Calculated properties

CCSD(T)//ωB97X-D3(BJ) run on gas-phase ion-pair formation e⁻ + InF3(OMe2) → InF3⁻ + Me2O⁺ + e⁻ (remark: not checked against measurements) finished: 0 K thermochemical threshold energy = 8.72 eV
B2GP-PLYP-D3(BJ)//ωB97X-D3(BJ) run on gas-phase dissociative electron attachment e⁻ + SbH2(OSiMe3) → SbH(OSiMe3)⁻ + H (remark: not checked against measurements) finished: 0 K thermochemical threshold energy = 1.34 eV
r2SCAN-D4//ωB97X-D3(BJ) run on the gas-phase dissociative ionization e⁻ + ScH(NEtMe)2 → Sc(NEtMe)2⁺ (rearranged) + H + 2 e⁻ (remark: not checked against measurements) finished: 0 K thermochemical threshold energy = 7.85 eV
ωB97M-V//ωB97X-D3(BJ) run on the gas-phase dissociative ionization e⁻ + YCp2(SiH3) → YCp(SiH3)⁺ + Cp + 2 e⁻ (remark: not checked against measurements) finished: 0 K thermochemical threshold energy = 10.26 eV
CCSD(T)//ωB97X-D3(BJ) run on gas-phase ion-pair formation e⁻ + SeMe(NEt2) → SeMe⁻ + NEt2⁺ (rearranged) + e⁻ (remark: not checked against measurements) finished: 0 K thermochemical threshold energy = 5.46 eV
CCSD(T)//ωB97X-D3(BJ) run on gas-phase dissociative ionization e⁻ + FeCp(OH) → Fe(OH)⁺ + Cp + 2 e⁻ (remark: not checked against measurements) finished: 0 K thermochemical threshold energy = 11.47 eV
r2SCAN-D4//ωB97X-D3(BJ) run on the gas-phase ion-pair formation e⁻ + YCp2(SiH3) → YCp2⁺ + SiH3⁻ + e⁻ (remark: not checked against measurements) finished: 0 K thermochemical threshold energy = 6.16 eV
B2GP-PLYP-D3(BJ)//ωB97X-D3(BJ) run on gas-phase dissociative electron attachment e⁻ + La(vinyl)3 → La(vinyl)2 + C2H3⁻ (remark: not checked against measurements) finished: 0 K thermochemical threshold energy = 2.76 eV
ωB97M-V//ωB97X-D3(BJ) run on gas-phase dissociative ionization e⁻ + Ti(tBu)(OMe)3 → Ti(tBu)(OMe)2⁺ + OCH3 + 2 e⁻ (remark: not checked against measurements) finished: 0 K thermochemical threshold energy = 10.38 eV
CCSD(T)//ωB97X-D3(BJ) run on gas-phase ion-pair formation e⁻ + Ge(OH)(Me-amd) → Ge(Me-amd)⁺ + OH⁻ + e⁻, Me-amd: N,N'-dimethylacetamidinato (remark: not checked against measurements) finished: 0 K thermochemical threshold energy = 8.11 eV
CCSD(T)//ωB97X-D3(BJ) run on electron-impact dissociative attachment of NbF5(PH3) gas forming NbF4(PH3) and F⁻ (remark: not checked against measurements) finished: 0 K thermochemical threshold energy = 2.03 eV
ωB97M-V//ωB97X-D3(BJ) run on gas-phase dissociative electron attachment e⁻ + MnCp(CO)2(N2) → MnCp(CO)(N2)⁻ + CO (remark: not checked against measurements; the double hybrid and the other functionals disagree; spin-contaminated) finished: 0 K thermochemical threshold energy = 0.85 eV